| Compound | Symmetry | Functional | WF [eV] |
|---|---|---|---|
| AcRhSi3(310) slab | C2/m, no. 12 | DFT-r2SCAN | 3.70 |